When orthorhombic WOClF (Immm) is calculated with r²SCAN+rVV10, the magnetic moment is 0.0 μB per atom.
When cubic HoAg2Ga (Fm-3m) is calculated with r2SCAN (remark: 4f moments left out), the magnetic moment is 0.0 μB per atom.
When V2CP MAX phase is calculated with r2SCAN, the magnetic moment is 0.0 μB per atom.
We ran r2SCAN on MgGeN2 (I-42d) and found that its magnetic moment is 0.0 μB per atom.